{"compound": "a free-standing (111) film of 8 cation layers cut from polar orthorhombic (Pca21) ZrO2", "system": "polar axis c, with 4 × (O replaced by 2 F) on each face per 46 Å² cell", "method": "r2SCAN+rVV10", "remark": "not checked against measurements; includes the effect of the field from its faces' net charge", "surface excess energy per unit area, averaged over the top and bottom surfaces and referenced to the crystal and free HF and H2O at 0 K [J m⁻²]": -0.876, "excess energy over the bulk monoclinic (P21/c) polymorph and free HF and H2O molecules at 0 K [meV per cation]": -121.7, "substitution energy per O replaced with 2 F, relative to the clean slab, with HF as reactant and H2O as by-product (negative if exothermic) [eV]": -1.826}
{"compound": "molecular O2 trapped interstitially in an amorphous In/Ga/Zn oxide, In:Ga:Zn = 2:3:1", "system": "sites beside voids, averaged", "method": "r2SCAN", "remark": "a learned potential made the glass; not checked against measurements, and a related check on crystals missed", "(0/-2) CTL below the CBM [eV]": 0.46, "(0/-1) CTL below the CBM [eV]": 0.38, "(-1/-2) CTL below the CBM [eV]": 0.52}